Computed values

## C₄H₁₂Br₄FeP (F4̄3m), +1% (001) biaxial strain
r2SCAN+D3(BJ) results
volume per atom: 15.3 Å³ per atom